Computed values

We ran PBEsol on HSE06 geometries on the Nb_Zr–Hf_Zr complex in monoclinic ZrO2 (charge -1, spin 1, about C1 symmetry, nucleus: O with 2 Zr at 2.01 to 2.09 Å and 1 Nb at 2.14 Å, 2.14 Å from the atom with the most spin) and found that its ¹⁷O Fermi contact term is 3.58 MHz, its electron–nuclear dipolar coupling constant T for ¹⁷O (A∥ = A_iso + 2T) is -1.15 MHz, its ¹⁷O quadrupole coupling constant is -1.46 MHz and its integrated spin magnetization in the atom's Voronoi volume is 0.069 electrons.
When the Li_i–Ga_Si complex in alpha-quartz SiO2 in P3221 (charge -1, spin 1/2, about C1 symmetry, nucleus: O with 1 Si at 1.57 Å and 1 Ga at 1.85 Å, 1.85 Å from the atom with the most spin) is calculated with PBEsol on HSE06 geometries (remark: this charge is never the stable one), the ¹⁷O Fermi contact term is -60.5 MHz, the electron–nuclear dipolar coupling constant T for ¹⁷O (A∥ = A_iso + 2T) is -5.70 MHz, the ¹⁷O quadrupole coupling constant is -4.11 MHz and the integrated spin magnetization in the atom's Voronoi volume is 0.044 electrons.
When the Y_Hf–La_Hf complex in HfZrO4 in Pc (polar orthorhombic phase, Hf and Zr in alternate (001) planes, charge -1, spin 1/2, about C1 symmetry, nucleus: O with 2 Hf at 2.05 to 2.14 Å and 1 Zr at 2.16 Å, 4.58 Å from the atom with the most spin) is calculated with DFT-HSE06 (remark: this charge is never the stable one), the ¹⁷O Fermi contact term is -3.79 MHz, the electron–nuclear dipolar coupling constant T for ¹⁷O (A∥ = A_iso + 2T) is -3.98 MHz, the ¹⁷O quadrupole coupling constant is 1.61 MHz, the EFG asymmetry (Vxx − Vyy)/Vzz is 0.49, the integrated spin magnetization in the atom's Voronoi volume is 0.022 electrons and the PAW-sphere s spin population of the atom is 0.001 electrons.
When the Li_i–Y_Hf complex in baddeleyite-type HfO2 (charge +1, spin 1/2, about C1 symmetry, nucleus: O with 2 Hf at 2.01 to 2.09 Å and 1 Y at 2.16 Å, 2.9 Å from the atom with the most spin) is calculated with DD-PBE0 on HSE06 geometries (remark: a lower, rearranged state exists), the ¹⁷O Fermi contact term is -4.05 MHz, the electron–nuclear dipolar coupling constant T for ¹⁷O (A∥ = A_iso + 2T) is -4.68 MHz, the ¹⁷O quadrupole coupling constant is 1.36 MHz and the integrated spin magnetization in the atom's Voronoi volume is 0.026 electrons.
When the Zn_Ga–N_O complex in β-Ga2O3 (charge +2, spin 1, on the Ga site with 4 O at a mean 1.84 Å and the O site with 3 Ga at a mean 1.91 Å, about C1 symmetry, nucleus: O with 2 Ga at 1.81 to 1.89 Å and 1 Zn at 1.86 Å, 2.96 Å from the atom with the most spin) is calculated with DFT-HSE06 (remark: the ground state is unsure), the ¹⁷O Fermi contact term is -4.89 MHz, the electron–nuclear dipolar coupling constant T for ¹⁷O (A∥ = A_iso + 2T) is -2.27 MHz, the ¹⁷O quadrupole coupling constant is 6.20 MHz, the EFG asymmetry (Vxx − Vyy)/Vzz is 0.39, the integrated spin magnetization in the atom's Voronoi volume is 0.023 electrons and the PAW-sphere s spin population of the atom is 0.001 electrons.
We ran DD-PBE0 on HSE06 geometries on La on Hf's site next to La on Hf's site in HfSiO4 in I41/amd (charge 0, spin 1, about C1 symmetry, nucleus: O with 1 Si at 1.65 Å and 1 Hf at 2.09 Å, with the most spin) (remark: the defect's images may have set the spin's place) and found that its ¹⁷O Fermi contact term is -28.1 MHz, its electron–nuclear dipolar coupling constant T for ¹⁷O (A∥ = A_iso + 2T) is -47.2 MHz, its ¹⁷O quadrupole coupling constant is -9.66 MHz and its integrated spin magnetization in the atom's Voronoi volume is 0.576 electrons.
When Ga on Al's site next to N on O's site in alpha-Al2O3 in R-3c (charge +2, spin 1/2, about C1 symmetry, nucleus: O with 3 Al at 1.87 to 2.06 Å and 1 Ga at 2.01 Å, 2.54 Å from the atom with the most spin) is calculated with DD-PBE0 on HSE06 geometries, the ¹⁷O Fermi contact term is -7.75 MHz, the electron–nuclear dipolar coupling constant T for ¹⁷O (A∥ = A_iso + 2T) is -8.29 MHz, the ¹⁷O quadrupole coupling constant is 2.29 MHz and the integrated spin magnetization in the atom's Voronoi volume is 0.047 electrons.
We ran PBEsol on HSE06 geometries on Mg_Ge in alpha-quartz GeO2 in P3121 (charge +1, spin 3/2, about C2 symmetry, nucleus: O with 1 Ge at 1.75 Å and 1 Mg at 1.90 Å, 3.06 Å from the atom with the most spin, mean of 2 alike) (remark: a lower, rearranged state exists; the ground state is unsure) and found that its ¹⁷O Fermi contact term is -4.85 MHz, its electron–nuclear dipolar coupling constant T for ¹⁷O (A∥ = A_iso + 2T) is -21.4 MHz, its ¹⁷O quadrupole coupling constant is 6.80 MHz and its integrated spin magnetization in the atom's Voronoi volume is 0.480 electrons.